Simulation summary

1. Nb6NiPt (space group Pm-3): MS-PBEl (remark: doubtful: it includes the strain energy of another functional's geometry) energy of formation -0.27 eV per atom
2. SrBeSi (space group Pnma): DFT (r2SCAN) energy of formation -0.29 eV per atom
3. cubic Ba2LiO6Ru (space group Fm-3m): N12 energy of formation -1.85 eV per atom
4. tetragonal Ba3GeHfO7 (space group I4mm): DFT (PBEsol) energy of formation -2.85 eV per atom
5. rhombohedral InNTi2 (space group R-3m): r2SCAN+rVV10 energy of formation -1.23 eV per atom
6. monoclinic AgPt2S4 (space group P2/m): TPSS (remark: doubtful: it includes the strain energy of another functional's geometry) energy of formation -0.22 eV per atom
7. orthorhombic CoNi5Si3 (space group Amm2): DFT (r2SCAN) energy of formation -0.47 eV per atom
8. orthorhombic Sb4Sc5Te (space group Immm): DFT (r2SCAN) energy of formation -1.19 eV per atom
9. tetragonal AgCaGa3 (space group I-4m2): PET-MAD-S 1.6 (machine-learned potential) energy of formation -0.42 eV per atom
10. Pt7Cu (space group Fm-3m): hybrid DFT (HSE06) (remark: doubtful: it includes the strain energy of another functional's geometry) energy of formation -0.13 eV per atom
11. tetragonal CsKSe4Tl2 (space group I4): PET-MAD-S 1.6+D3(BJ) (machine-learned potential) energy of formation -0.84 eV per atom
12. monoclinic La2O7Si2 (space group C2/m): DFT (r2SCAN) energy of formation -3.48 eV per atom
13. tetragonal C9Si2Sn (space group P-4m2): hybrid DFT (HSE06) (remark: doubtful: it includes the strain energy of another functional's geometry) energy of formation 0.76 eV per atom
14. trigonal NaO9Pb3Ta2 (space group P-3m1): DFT (PBEsol) energy of formation -1.89 eV per atom
15. tetragonal Au4Ga (space group I-42m): DFT (r2SCAN) energy of formation -0.01 eV per atom
16. orthorhombic CoTa (space group Pnma): DFT (r2SCAN) energy of formation -0.14 eV per atom